Calculated properties

compound  case  theory  remark  result
anatase TiO2 with 1 P for Ti and 1 N for O in 16 formula units  lowest arrangement found, stress-free, space group P1  r2SCAN+rVV10  not checked against measurements  share of O in the valence band edge 0.60; share of N in the valence band edge 0.33; share of Ti in the valence band edge 0.08; share of Ti in the conduction band edge 0.97
Sr$_{4}$Hf$_{3}$O$_{10}$ in the Ruddlesden-Popper structure  coherently strained (001) film, biaxial ε$_{∥}$ = -2%, P21/c symmetry  r2SCAN+rVV10  not checked against measurements; the Ruddlesden-Popper cell can't hold tilts that may lower it  share of O in the valence band edge 0.93; share of Hf in the valence band edge 0.06; share of Hf in the conduction band edge 0.71; share of Sr in the conduction band edge 0.22; share of O in the conduction band edge 0.07
SrZrO$_{3}$ perovskite (2 Na_Sr + 1 O vacancy per 8 f.u.)  lowest in energy of the configurations tested, no applied stress, space group Pm  r2SCAN+rVV10  not checked against measurements  share of O in the valence band edge 0.96; share of Zr in the conduction band edge 0.42; share of O in the conduction band edge 0.33; share of Sr in the conduction band edge 0.24
Y/Al co-doped BaTiO$_{3}$ perovskite (4 Y replacing Ba and 4 Al replacing Ti per 8 f.u.)  one SQS supercell relaxed to zero stress, P1 symmetry  r2SCAN+rVV10  not checked against measurements  share of O in the valence band edge 0.94; share of Ti in the conduction band edge 0.88; share of O in the conduction band edge 0.09
perovskite BaTiO$_{3}$ with 1 Sc_Ti and 1 Nb_Ti substitutions in 8 formula units  lowest-energy configuration found, relaxed to zero stress, space group Cm  r2SCAN+rVV10  not checked against measurements  share of O in the valence band edge 0.99; share of Ti in the conduction band edge 0.68; share of Nb in the conduction band edge 0.21; share of O in the conduction band edge 0.09